Simulation summary

Task: estimate the r2SCAN result for Ag2F3 [R-3c, rhombohedral].
Answer: ΔE for F2 release 3.31 eV per molecule and mass of F2 liberated in step 1 per unit mass of starting material 2.3 %